{"formula": "grain-boundary F in bcc Mo, S3 (112)[11̄0] symmetric tilt boundary", "case": "most open Mo substitutional site, solute coverage 1/0.73 nm⁻²", "xc": "r2SCAN", "remark": "this method missed its lab check; the solute relaxes over 1 Å off that site", "segregation energy relative to a substitutional site in bulk Mo (negative = favorable segregation) [eV]": -0.02}